Calculations on RbCsGeSe3 in C2/m, #12 with r²SCAN with spin–orbit coupling yield an energy separation of the spin-split valence bands of 0.00 meV, a valence-band spin-splitting constant of 0.00 eV Å, a conduction-band spin splitting of 0.00 meV and a conduction-band spin-splitting constant α of 0.00 eV Å. With r²SCAN with spin–orbit coupling, we obtain for C17H8Br2F4O2 in P-1 an energy separation of the spin-split valence bands of 0.00 meV, a valence-band spin-splitting constant of 0.00 eV Å, a conduction-band spin splitting of 0.00 meV and a conduction-band spin-splitting constant α of 0.00 eV Å.